DFT results

DFT (LDA) run on VO2 (Pmc21), +1.5% biaxial strain in the (001) plane (remark: not the ground state) finished: density of states within about 0.4 eV of the Fermi energy = 0.867 states/eV per atom, largest atomic spin magnetic moment = 0.781 Bohr magnetons
DFT-PBEsol run on monoclinic Ga₄InAlAs₆ (Cm, #8), +2.4% biaxial strain in the (001) plane finished: theoretical minimum direct band gap = 0.189 eV
DFT-PBE run on monoclinic ZnHg₂Te₃ (C2, #5), -1% biaxial strain in the (001) plane finished: lattice strain perpendicular to the (001) planes = 0.690 %
PET-OMat-S (machine-learned potential) run on orthorhombic Ti₂WTaSi₄ (Pmm2, #25), +1% biaxial strain in the (100) plane finished: average volume per atom = 15.3 Å³ per atom